Simulation summary

Q: What does PBEsol ΔSCF on r2SCAN+rVV10 geometries give for a surface Hf atom (bonded to 5 O and N, and to Cl of the adsorbate; 1.3 Å below the adsorbate-free surface's top heavy atom) beside intact adsorbed Cl2 on aminated (001) surface of monoclinic HfO2 with 3.8 bridging NH2 and 3.8 bridging OH groups per nm² (0.95 nm⁻² coverage) (remark: its lab check passed, but had no case like this; the surface is metastable, as it has a lower form; at best metastable, as a reacted form is lower; a bond of the surface opens; less sure for a transition metal in a compound)?
A: The core-level Hf 4f7/2 binding-energy shift (relative to the substrate's own line) is -0.12 eV.